{"formula": "HfW2N3", "sg": "P-3m1", "xc": "DFT (PBE)", "density of states N(E) averaged over approximately E_F ± 0.2 eV [states/eV per atom]": 0.417}